mercury(II) telluride (No. 154), vanadium substitutional on mercury, substitution level 1/12 by WC -> M_tot per cell 3 μ_B, maximum atom-resolved spin moment 2.468 μ_B
Ag2Cr3TaS8 (R-3m), neutral Ag-on-S antisite (next to 1 Ag and 3 Cr), 28-atom cell by HSE06 -> M_tot per cell 17 μ_B, maximum atom-resolved spin moment 2.945 μ_B
Fr2NaAsBr6 (No. 225), neutral missing francium atom (v_Fr), simulation box of 40 atoms by PBEsol (remark: doubtful: the moment doesn't fit the electron count, so bands are partly filled on this k-mesh) -> M_tot per cell 0.799 μ_B, maximum atom-resolved spin moment 0.025 μ_B
copper zinc tin sulphide (No. 82), cobalt substitutional on zinc (Co_Zn), substitution level 1/4 by r²SCAN+rVV10 -> M_tot per cell 3 μ_B, maximum atom-resolved spin moment 2.253 μ_B
SrGa4O7 (C2/c), Hg substituting for Ga (site 1 of 2), 1 in 8 by LDA -> M_tot per cell 1 μ_B, maximum atom-resolved spin moment 0.199 μ_B
SrV3O7 (No. 59), chlorine substitutional on oxygen (Cl_O) (2-fold site), 3.57% Cl substitution by PBEsol -> M_tot per cell 13 μ_B, maximum atom-resolved spin moment 1.593 μ_B
scheelite-type YVO4 (I41/a), Pd substituting for V, 1 in 8 by LDA+U -> M_tot per cell 1 μ_B, maximum atom-resolved spin moment 0.294 μ_B
Mg2CrAl3S8 (No. 166), neutral magnesium antisite on the aluminum site (Mg_Al), simulation box of 28 atoms by TM -> M_tot per cell 5 μ_B, maximum atom-resolved spin moment 2.717 μ_B
Tl2Po (No. 143), antimony substitutional on polonium (Sb_Po) (site 1 of 3), 11.1% Sb substitution by r²SCAN+rVV10 (remark: doubtful: the moment doesn't fit the electron count, so bands are partly filled on this k-mesh) -> M_tot per cell 0.749 μ_B, maximum atom-resolved spin moment 0.183 μ_B
AlB2N3 (Pm), neutral N vacancy (site 2 of 6), 48-atom cell by r²SCAN -> M_tot per cell 1 μ_B, maximum atom-resolved spin moment 0.121 μ_B
Ni2ZrSnO6 (No. 146), neutral missing tin atom (v_Sn), simulation box of 40 atoms by r²SCAN (remark: not the ground state) -> M_tot per cell 12 μ_B, maximum atom-resolved spin moment 1.636 μ_B
MgZn2O3 (No. 164), neutral missing zinc atom (v_Zn), simulation box of 24 atoms by PBEsol -> M_tot per cell 1.999 μ_B, maximum atom-resolved spin moment 0.242 μ_B